Task: estimate the HSE result for the point defect B_In in indium aluminum phosphide (InAl3P4) (P-43m, No. 215) (atomically ordered alloy).
Answer: only thermodynamically stable charge state 0.00 e

Q: What does harmonic transition-state theory on RPBE//rev-vdW-DF2 give for the reaction Al(dmap)I* → AlI* + dmap* on Al-terminated NiAl(100) (dmap: 1-dimethylamino-2-propoxide) (remark: the barrier may be far too high, as the path may not begin at the reactant's lowest pose; DFT didn't follow the whole path)?
A: The log10 of the rate constant of the forward reaction in s⁻¹ at 200 °C is 5.4, the log10 of the rate constant of the forward reaction in s⁻¹ at 300 °C is 6.6, the log10 of the rate constant of the forward reaction in s⁻¹ at 400 °C is 7.5 and the log₁₀(k_−1/s⁻¹), reverse step, per site with θ = 1 for each reacting adsorbate, T = 300 °C is 3.7.

Q: What does r2SCAN ΔSCF on r2SCAN+rVV10 geometries give for a surface Ta atom (bonded to 10 Ta, and to Cl and Si of the adsorbate; 0.1 Å above the adsorbate-free surface's top heavy atom) beside the adsorbed product of the step SiH2Cl* → SiH2* + Cl* (earlier: SiH2Cl2 dissociates at its bond to Cl) on bare Ta(110) (coverage 0.81 per nm²) (remark: its lab check passed, but had no case like this; the product may have lower forms)?
A: The EB(Ta 4f7/2) (EF = 0, calibrated to one experimental line) is 22.08 eV, the Ta 4f7/2 BE shift from the substrate signal is 0.51 eV, the initial-state contribution to the Ta 4f7/2 core-level shift relative to the substrate peak is 0.57 eV and the Ta 4f7/2 XPS shift due to final-state effects, measured from the substrate's own peak is -0.06 eV.

Q: What does HSE06 ΔSCF on r2SCAN geometries give for the metal atom (of those within 4 Å) whose 1s level changes most at interstitial H (charge +1) in amorphous In-Ga-Zn oxide (In:Ga:Zn = 1:4:1) (remark: not checked against measurements; a learned potential made the glass; some sites include a lasting rearrangement of the glass)?
A: The 1-standard-deviation spread of the Ga 2p XPS chemical shift over the 24 sites at which that atom is gallium is 0.24 eV and the 1-standard-deviation spread of the Zn 2p XPS chemical shift over the 5 sites at which that atom is zinc is 0.50 eV.

Q: What does r2SCAN-D4//ωB97X-D3(BJ) give for the product complex of the gas-phase protolysis Mo((CH3)3CN)2(N(CH3)2)2 + N2H4 → Mo((CH3)3CN)2(N(CH3)2)(NH2NH) + HN(CH3)2 (singlet) (remark: not checked against measurements)?
A: The enthalpy change from the free reactants at 298 K is -28.3 kJ/mol.

Q: What does r2SCAN+rVV10 give for the clean IrO2(110) surface with an adsorbed Co_6 cluster (lowest-energy isomer identified, without surface reaction) (remark: this method missed its lab check; may include a change of the surface itself; the thin slab distorts; the reference is hcp Co, though this method puts fcc lower)?
A: The energy per atom relative to the bulk metal is 0.45 eV.

Q: What does HSE06 on r2SCAN geometries give for an O atom (bonded to 3 In and 1 Ga; to 2 In and 2 Ga without the defect; 3.52 Å from the defect) at an O vacancy holding one H (charge -1; as H on metal; the missing O was bonded to 2 In and 2 Ga; nearest metals Ga at 1.8 Å, In at 2.3 Å, In at 2.6 Å, Ga at 3.4 Å and Ga at 3.5 Å) in amorphous indium-gallium oxide (3:1 In:Ga) (remark: such values missed their lab check; a learned potential made the glass; the structure isn't a minimum in HSE06; it may ionize in a larger cell; metals trap two of the electrons, and in HSE06 such forms are almost never as stable as charge +1; includes a lasting rearrangement of the glass)?
A: The ¹⁷O quadrupole coupling C_Q (eQV_zz/h) is -3.62 MHz.

Q: What does ωB97M-V//r2SCAN+rVV10 give for RuCp2 adsorbed on α-cristobalite SiO2(101) with 4.9 Cl per nm² (molecular adsorption, coverage 0.61 nm⁻²) (remark: not checked against measurements)?
A: The adsorbate binding energy Eb (more negative = stronger binding) is -0.55 eV.

Q: What does HSE give for a Si dangling bond back-bonded to three Si atoms near the HfO2/Si(001) interface (0.7 Å into the Si from interface 2, the lower (001) face of Si against HfO2, total charge 0, reaction: Si-H + HCl → Si-Cl + H2) (remark: one path at one site in one model; not checked against measurements)?
A: The ΔE of reaction, isolated reactants to isolated products is -0.69 eV.

Q: What does r2SCAN on r2SCAN+rVV10 geometries give for a Cl atom (bonded to Cl, and to Hf of the surface) of intact adsorbed Cl2 on fluorinated monoclinic HfO2(001), with 7.6 bridging F per nm² (coverage 0.95 per nm²) (remark: one of several forms of this termination; the surface is metastable, as it has a lower form)?
A: The Cl Bader charge (ground state) is -0.01 e.

Task: estimate the harmonic transition-state theory on RPBE//rev-vdW-DF2 result for CH3I(ads) → CH3(ads) + I(ads) on Al-terminated Ni2Al3(10-11).
Answer: log10 of the rate constant of the forward reaction in s⁻¹ at 200 °C 8.6, log10 of the rate constant of the forward reaction in s⁻¹ at 300 °C 9.3, log10 of the rate constant of the forward reaction in s⁻¹ at 400 °C 9.8, log₁₀(k_−1/s⁻¹), reverse step, per site with θ = 1 for each reacting adsorbate, T = 300 °C -10.9 and log10 of the reaction probability per incident gas molecule at 300 °C -3.8

Task: estimate the LAK on r2SCAN geometries result for an O atom (bonded to 1 In, 1 Ga and 1 Zn; 3.85 Å from the defect) at interstitial H (charge -1; as a hydroxyl; nearest metals Zn at 2.4 Å, Ga at 2.4 Å, Ga at 2.6 Å, Ga at 2.8 Å and Zn at 3.1 Å) in amorphous In-Ga-Zn oxide (In:Ga:Zn = 1:3:6) (remark: such values missed their lab check; a learned potential made the glass; metals trap two of the electrons, and in HSE06 such forms are almost never as stable as charge +1).
Answer: ¹⁷O quadrupole coupling C_Q (eQV_zz/h) 4.27 MHz

Task: estimate the PBEsol on HSE06 geometries result for an O vacancy with 2 N in place of 2 O beside it (charge 0; 2.6 Å into the amorphous InGaZnO4 from the interface; nearest its centre are Ga at 1.0 Å, N at 1.1 Å and N at 2.0 Å) in a stack of amorphous SiO2 on an amorphous InGaZnO4 substrate (structural model 2) (remark: atoms' shifts narrowly missed their lab check; one small model of the interface; includes a wider rearrangement of the stack; atoms move off their sites).
Answer: initial-state O 1s XPS shift produced by the defect at a single atomic site 4.7 Å from its center 0.07 eV

Task: estimate the r2SCAN+rVV10 on r2SCAN geometries result for rhodium interstitial in amorphous MgAl2O4 (+2 charge state, Fermi level at the middle of the gap, averaged over supercells using the most stable site in each) (remark: not checked against measurements; a learned potential made the glass).
Answer: E_sol (ref. bulk Rh) 3.55 eV and dissolution energy with respect to a free Rh atom -2.24 eV

Q: What does HSE give for an O vacancy plus N close to the interface between orthorhombic-phase HfO2(100) and amorphous SiO2 (in orthorhombic HfO2, 0.7 Å from interface 1) (remark: one site in one model; shallow levels aren't counted; the defect moves or rebonds away from this site; includes a wider rearrangement of the stack; a more oxidized form may be more stable; its depth differs with its charge)?
A: The stable charge q for EF at the VBM of orthorhombic HfO2 is 5 e and the lowest-formation-energy charge state at the CBM of orthorhombic HfO2 is -1 e.

Q: What does r2SCAN-D4//ωB97X-D3(BJ) give for the gas-phase dissociative ionization e⁻ + SbCl2(NEt2) → SbCl2⁺ + NEt2 + 2 e⁻ (remark: not checked against measurements)?
A: The Eth (thermochemical, 0 K) is 10.48 eV.

Task: estimate the TASK on r2SCAN geometries result for AlSb (space group F-43m) doped with S to 1.1×10²¹ cm⁻³ (6.25% substitution of Sb) (periodically arranged neutral impurities, cell dimensions from r2SCAN+rVV10 for the undoped crystal, no spin-orbit interaction) (remark: not checked against measurements; dopant states pin the Fermi level, so the carrier count is an estimate).
Answer: conduction valley offset ΔEL from the band edge (undoped host) 0.373 eV, doping-induced shift of the L valley relative to the conduction band edge -0.080 eV and Γ-valley offset from the conduction band edge in the undoped material 0.956 eV

Task: estimate the LDA result for polar orthorhombic HfO2 (S.G. 29, Pca21), 3.12% O site vacancies, uncompensated (sharing the in-plane lattice of the polar phase's (111) film at 0% biaxial strain, in the orientation where its own energy is lowest, Hf32O62 computational cell) (remark: not checked against measurements).
Answer: ΔE relative to the polar Pca2_1 film 0.0 meV per formula unit

Task: estimate the PBEsol on r2SCAN geometries result for an extra Ag atom in amorphous GeSe2 (mean over cells' lowest sites) (remark: not checked against measurements; a learned potential made the glass; the guest binds to a flaw of the glass in some cells; a charge between them is left out, as it didn't stay on the guest).
Answer: trap level Et − Ev (1+/1-) 0.41 eV

Q: What does r²SCAN give for a Ga atom (neighbours O at 1.84, 1.85, 1.85 and 1.88 Å; nearest metal In at 3.06 Å) in amorphous multicomponent oxide with In, Ga and Zn cations in a mole ratio of 4:1:1 (non-defective cell, melt-quench realization 7) (remark: not checked against measurements; a learned potential made the glass)?
A: The Ga 1s binding energy shift without final-state effects, relative to the Ga average in the defect-free film is 0.13 eV.

Q: What does ωB97M-V//r2SCAN+rVV10 give for the reaction Al(CH3)3(g) + H* → Al(CH3)2* + CH4(g) (exchange with a surface group; the two bonds swap partners) at a surface Si atom on H-covered 3C-SiC(001)-2×1 (1.52 nm² cell) (remark: not checked against measurements)?
A: The energy of adsorption before reaction, with negative values for bound states is -0.56 eV, the reaction energy after desorption of the gaseous product, relative to the separated reactants is -0.49 eV, the reaction energy to the adsorbed product state, referenced to the separated reactants, before desorption is -0.68 eV and the E_des of the gaseous product is 0.19 eV.

Task: estimate the r²SCAN result for an O atom (bonded to 3 Ga; 3.71 Å from the defect) at an O vacancy holding one H (charge +1; as H on metal; the missing O was bonded to 3 Ga; nearest metals Ga at 1.8 Å, Ga at 2.1 Å, Ga at 2.4 Å, Ga at 3.2 Å and Ga at 3.5 Å) in Ga2O3 in the amorphous phase (remark: such values missed their lab check; a learned potential made the glass).
Answer: ¹⁷O quadrupole coupling C_Q (eQV_zz/h) 5.24 MHz and ηQ 0.58

Task: estimate the r2SCAN on r2SCAN+rVV10 geometries result for an O atom (bonded to C, and to Ga of the surface) of intact adsorbed HCOOH on In0.5Ga0.5As(110) (clean surface) (coverage = 0.69/nm2) (remark: the alloy is an ordered stand-in; less sure, as electrons probably drifted into a level that the hole pulls down).
Answer: net Bader charge of the core-ionized oxygen atom, core-hole charge included -0.75 e and gain in QTAIM electron population of the adsorbate due to the core hole (exaggerates the charge transfer) 0.41

Q: What does PBEsol ΔSCF on HSE06 geometries give for an O atom (bonded to 1 H at 1.00 Å and 1 Si at 1.59 Å with an angle of 117°; 3.3 Å from the defect's centre; 4.0 Å into the amorphous SiO2 from the interface) at a Si dangling bond (backed by three O) with added S (charge -1; 2.9 Å into the amorphous SiO2 from the interface) in a stack of (001)Si/SiO2 structure (remark: atoms' shifts narrowly missed their lab check; one small model of the interface)?
A: The O 1s chemical shift relative to the same atom in the absence of the defect is -1.58 eV, the O 1s core-level shift in the initial-state approximation, with respect to the same atom in the absence of the defect is -1.13 eV and the final-state contribution to the O 1s core-level shift relative to the same atom without the defect is -0.45 eV.